{"formula": "low-density a-InGaZnO4 (ρ = 5.24 g/cm³)", "case": "O atom (bonded to 1 In, 1 Ga and 2 Zn; 3.99 Å from the defect) at interstitial H (charge -1; as a hydroxyl; nearest metals Ga at 2.4 Å, Zn at 2.5 Å, Ga at 3.1 Å, Ga at 3.6 Å and Zn at 3.6 Å)", "xc": "HSE06 on r²SCAN geometries", "remark": "such values missed their lab check; a learned potential made the glass; it may ionize in a larger cell; metals trap two of the electrons, and in HSE06 such forms are almost never as stable as charge +1; includes a lasting rearrangement of the glass", "¹⁷O C_Q [MHz]": -2.00}